First-principles data

[r2SCAN+rVV10] calcium bismuth fluoride (Ca2BiF) (P4/nmm), (111) surface plane: surface energy = 0.60 J/m2
[r²SCAN] CsAgO (I4/mmm), (001) surface: surface energy = 0.22 J/m2
[r²SCAN] Ag2BeSiTe4(102) surface (I-4): surface energy = 0.37 J/m2
[r²SCAN] OsSe2 (Pa-3), (100) surface: surface energy = 1.24 J/m2
[r²SCAN] barium lanthanum oxide (Ba3LaO4) (C2/m), (001) surface plane: surface energy = 0.44 J/m2
[r²SCAN] potassium molybdenum oxide (K2MoO4) (C2/m), (001) surface plane: surface energy = 0.25 J/m2
[r²SCAN] lithium yttrium tantalum oxide (Li2YTa2O7) (I4/mmm), (101) surface plane (remark: perhaps lowered by a distortion): surface energy = 0.93 J/m2
[r²SCAN] platinum germanide (Pt3Ge2) (Cmcm), (110) surface plane: surface energy = 1.01 J/m2
[r²SCAN] molybdenum nitride (Mo4N3) (Imm2), (001) surface plane: surface energy = 2.52 J/m2
[r²SCAN] calcium thulium tantalum oxide (Ca2TmTaO6) (Imm2), (110) surface plane (remark: perhaps lowered by a distortion): surface energy = 1.07 J/m2
[r²SCAN] strontium iron oxide (SrFeO4) (I41/a), (100) surface plane: surface energy = 0.85 J/m2
[r²SCAN] Mn-Pd-Au compound MnPd4Au3 (I4/mmm), (116) surface plane: surface energy = 1.40 J/m2